{"formula": "hexagonal FeInO3", "sg": "P63/mmc", "xc": "r2SCAN+U", "magnetic moment [μB per atom]": 0.00}
{"formula": "Cd2SiTe4", "sg": "I-42m", "xc": "r2SCAN+rVV10", "magnetic moment [μB per atom]": 0.00}
{"formula": "orthorhombic BaCaF4", "sg": "Cmc2_1, #36", "xc": "r²SCAN", "magnetic moment [μB per atom]": 0.00}
{"formula": "rhombohedral BaCN2", "xc": "r²SCAN", "magnetic moment [μB per atom]": 0.00}
{"formula": "orthorhombic La2Os", "sg": "Pnma, #62", "xc": "revTPSS", "magnetic moment [μB per atom]": 0.00}
{"formula": "rocksaline MgMoN2", "xc": "HSE", "magnetic moment [μB per atom]": 0.00}
{"formula": "Sr2Zn3Sn6", "sg": "Cmcm", "xc": "HSEsol", "magnetic moment [μB per atom]": 0.00}
{"formula": "monoclinic SrC4H4O6·H2O", "sg": "P2_1, #4", "xc": "r2SCAN+rVV10", "magnetic moment [μB per atom]": 0.00}
{"formula": "hexagonal Sc5Te3", "sg": "P6_3/mcm, #193", "xc": "r²SCAN", "magnetic moment [μB per atom]": 0.00}
{"formula": "Sr2Bi2Se5", "sg": "P-3m1", "xc": "r²SCAN", "magnetic moment [μB per atom]": 0.00}
{"formula": "tetragonal La2Mn2O3Se2", "sg": "I4/mmm, #139", "xc": "r²SCAN", "magnetic moment [μB per atom]": 0.00}
{"formula": "Hf3TiN4", "sg": "Cmmm", "xc": "r²SCAN", "magnetic moment [μB per atom]": 0.00}
{"formula": "tetragonal Sr16Fe16O47", "sg": "I4/mmm, #139", "xc": "r2SCAN+U", "magnetic moment [μB per atom]": 0.84}
{"formula": "V2MoRe", "sg": "Fm-3m", "xc": "r²SCAN", "magnetic moment [μB per atom]": 0.00}
{"formula": "orthorhombic HfTaB2", "sg": "Amm2, #38", "xc": "r²SCAN", "magnetic moment [μB per atom]": 0.00}
{"formula": "2H-CuAlO2", "xc": "r²SCAN", "magnetic moment [μB per atom]": 0.00}